When the H interstitial at the SiO2/Si0.75Ge0.25(110) interface (Si0.75Ge0.25 strained to Si) (Si0.75Ge0.25 side of interface 2, 0.1 Å in, coordinated by 2 Si when charged +1 and by 1 Si when charged -1) is calculated with HSE06 hybrid DFT (remark: one site in one model; its depth differs with its charge; this method missed its lab check), the E(+1/-1) − E_V, with E_V of Si0.75Ge0.25 is 0.45 eV, the trap level (+1/-1) below E_C of Si0.75Ge0.25 is 0.44 eV, the thermodynamic transition level ε(+1/-1) relative to the valence band maximum of amorphous SiO2 is 4.32 eV and the E_c − E(+1/-1), amorphous SiO2 is 3.15 eV.